Simulation summary

crystal & space group & system & theory & remark & result \\
\hline
cubic NbW intermetallic & #227 & (111) surface plane, 7.4 Å thick film & r2SCAN & - & E_vac − E_F 3.43 eV \\
Ti2WAl & Fm-3m & Hf substituting for Ti, 1 in 16 & r2SCAN+SOC & - & substitutional energy 0.39 eV \\
erbium titanium germanide (ErTiGe) & - & (001) thin film, thickness ~8 Å, La replacing the outermost Er atoms & HSE06 & - & density of states within about 0.2 eV of the Fermi energy 0.329 states/eV per atom; spin polarization ratio near the Fermi energy 17.00 %; largest atomic spin magnetic moment 0.763 μ_B \\
tetragonal titanium zinc antimonide (Ti5ZnSb2) & #140 & (101) surface plane, 6.9 Å thick film & HSE06 & - & density of states within about 0.2 eV of the Fermi energy 0.591 states/eV per atom \\
hexagonal zirconium niobium ruthenium carbide (ZrNbRuC) & #187 & - & MACE-MPA-0 (machine-learned potential) & - & elastic modulus C44 44.17 GPa; isotropic Poisson ratio (VRH) 0.353; longitudinal sound speed in the polycrystalline material 5.838 km s⁻¹; S-wave velocity of the polycrystalline material 2.782 km s⁻¹; elastic Debye temperature θ_D 379.1 K \\
eta-Cr3Nb3C & - & Mo_Nb defect, substituted fraction x = 1/12 & BEEF-vdW & doubtful: it includes the strain energy of another functional's geometry & substitutional energy 0.50 eV \\
tetragonal VPtGa intermetallic & #107 & neutral Va_Ga defect, 27-atom simulation cell & HSE06 & - & density of states within about 0.4 eV of the Fermi energy 0.297 states/eV per atom \\
tetragonal RuDyAsO(100) slab & #129 & 4.0 Å thick film & r2SCAN & - & EA 4.23 eV \\
tetragonal scandium iron arsenide (ScFe4As2) & #136 & (100) surface plane, 10.4 Å thick film & HSE06 & - & computed bandgap energy 0.00 eV \\
rhombohedral strontium dithionate & #146 & two-dimensional crystal, 1L & HSE06+D3 & - & EA 1.77 eV \\
tetragonal MnIrPtGa intermetallic & #119 & neutral Vac_Ga defect, 32-atom simulation cell & r2SCAN & - & mean outward NN displacement Δr around the defect -0.040 Å; largest host-atom relaxation distance 0.141 Å \\
orthorhombic Cd6S5Se & #21 & - & r2SCAN & - & computed largest energy gap near the Fermi level 1.435 eV; computed energy gap between occupied and unoccupied states 1.435 eV \\
hexagonal niobium nickel indium carbide (Nb4NiInC2) & #187 & neutral Nb_i defect, 32-atom cell, chemical potentials of the pure elements & r2SCAN & - & defect formation energy 7.52 eV \\
Pd2Ge & I4/mmm & - & PBEsol & - & volume per atom 16.1 A^3/atom \\
ScIn4N5 & Cm & - & r2SCAN & - & volume per atom 15.4 A^3/atom \\
orthorhombic scandium niobium cobalt antimonide (ScNbCo2Sb2) & #31 & (100) surface plane, 10.5 Å thick film & HSE06 & - & computed minimum direct energy gap 0.569 eV \\
orthorhombic Fe2CoSn3 intermetallic & #65 & Pt_Co defect, substituted fraction x = 1/6 & optPBE-vdW & - & density of states within about 0.4 eV of the Fermi energy 1.062 states/eV per atom; spin polarization ratio near the Fermi energy -40.11 %; net spin magnetic moment per cell 25.27 μ_B; largest atomic spin magnetic moment 1.972 μ_B \\
Nb2MnFe2Al & Cmcm & - & PBEsol & - & density of states within about 0.4 eV of the Fermi energy 0.922 states/eV per atom; spin polarization ratio near the Fermi energy 26.23 %; G_VRH 106.9 GPa; polycrystalline Young's modulus (Hill) 274.5 GPa; maximum zone-centre vibrational frequency of the computational cell 451.1 cm⁻¹; largest atomic spin magnetic moment 1.460 μ_B \\
cubic gold chromium gallium sulfide (AuCr4GaS8) & #216 & neutral Vac_Cr defect, 28-atom simulation cell & r2SCAN & not the ground state & net spin magnetic moment per cell 18.01 μ_B; largest atomic spin magnetic moment 2.873 μ_B \\
tetragonal francium cadmium phosphide (FrCdP) & #129 & (100) surface plane, 6.7 Å thick film & HSEsol+SOC & - & computed bandgap energy 0.85 eV \\
Pt2Nb2SeS3Te4 & - & two-dimensional crystal & LDA & - & ΔH_f -0.44 eV/atom \\
cubic Ni6SiGe & #225 & - & r2SCAN & - & S-wave velocity of the polycrystalline material 3.495 km s⁻¹; elastic Debye temperature θ_D 526.7 K \\
trigonal magnesium lanthanum arsenide (Mg2LaAs2) & #164 & (11-20) surface plane, 10.9 Å thick film & HSE06 & - & E_vac − E_F 2.83 eV \\
1T-palladium diselenide(11-20) slab & #164 & 3.8 Å thick film & PBEsol+DMFT & - & maximum dynamically screened moment of a d shell in the paramagnetic state 0.050 μ_B; largest instantaneous d-electron local moment 0.835 μ_B; quasiparticle mass renormalisation 1.052 \\
Pd2InSb & P21/c & (001) surface, 9.2 Å film & r2SCAN & - & E_vac − E_F 4.44 eV \\
hexagonal SiSn(11-20) slab & #186 & H-capped slab of thickness 4.2 Å & r2SCAN+rVV10 & - & EA 2.65 eV \\
Fe5Co & P-3m1 & Zn substituting for Co, 12.5% Zn & r2SCAN+rVV10 & - & density of states within about 0.4 eV of the Fermi energy 0.992 states/eV per atom; spin polarization ratio near the Fermi energy -73.32 %; net spin magnetic moment per cell 123.5 μ_B; largest atomic spin magnetic moment 2.882 μ_B \\
dicobalt germanide & - & (100) thin film, thickness ~7 Å, Pt replacing the outermost Co atoms & HISS & doubtful: the run may have ended in a false, metastable or unconverged electronic or spin state & E_vac − E_F 4.79 eV \\
MgRh3In2 & P-3m1 & (10-10) surface, 7.7 Å film & r2SCAN+D3(BJ)-ATM & - & computed bandgap energy 0.00 eV \\
rock-salt YS & Fm-3m & - & r2SCAN+SOC & doubtful: it includes the strain energy of another functional's geometry & ΔH_f -2.31 eV/atom \\
monoclinic HgZn3Cu2B2Se8 & #5 & - & MACE-MPA-0 (machine-learned potential) & - & ΔH_f -0.32 eV/atom \\
monoclinic lithium barium niobium nitride (Li3Ba2NbN4) & #15 & (001) surface plane, 14.3 Å thick film & HISS+SOC & - & computed bandgap energy 2.67 eV \\